Computed values

At the r2SCAN level, Cl substituting for S (next to 3 Cu and 1 Ge) in Cu2GeS3 (space group Imm2) (1 in 15) shows an a-axis length of 3.848 angstrom, a cell length b of 11.12 angstrom, a lattice parameter c of 5.237 angstrom, a mean distance between the dopant and its 4 nearest neighbours of 2.555 angstrom and a per-atom volume change ΔV/V_0 of 2.046 %.